Simulation summary

Calculations on B trapped at a vacancy in Rh (Fm-3m) (B next to 5 Rh, including the vacancy's formation, B taken from B2H6 with release of H2) with PBEsol on rescaled r²SCAN geometries (remark: not checked against measurements) yield an E_sol (no ZPE) of 1.28 eV and a solution energy including r2SCAN zero-point energy of 0.93 eV.
Calculations on an Na atom dissolved interstitially in amorphous MgAl2O4 (charge +1, Fermi level at mid-gap, mean over cells' lowest sites) with r²SCAN (remark: not checked against measurements; a learned potential made the glass) yield an incorporation energy with respect to bulk Na of -1.56 eV and an E_sol (ref. free Na atom) of -2.63 eV.
Calculations on an Ga atom dissolved interstitially in amorphous AlN (charge +1, Fermi level at mid-gap, mean over cells' lowest sites) with r²SCAN+rVV10 on r²SCAN geometries (remark: not checked against measurements; a learned potential made the glass) yield an incorporation energy with respect to bulk Ga of 1.07 eV and an E_sol (ref. free Ga atom) of -1.96 eV.
Calculations on silicon at the titanium position in NTi2 (P42/mnm) (rich limits set by the pure elements or spontaneous vacancies, ignoring other compounds) with optB86b-vdW on r²SCAN geometries (remark: not checked against measurements) yield an E_sol(Si), Ti-rich, μ_Si = E_bulk(Si) of 3.11 eV and an E_sol(Si), N-rich, μ_Si = E_bulk(Si) of 0.93 eV.